Computed values

Crystal & Space group & Theory & Bulk modulus B [GPa] \\
\hline
intermetallic Ta$_2$RhAl$_3$ & P6$_3$/mmc & r²SCAN & 191 \\
lutetium silicide Lu$_3$Si$_4$ & Immm & r²SCAN & 102 \\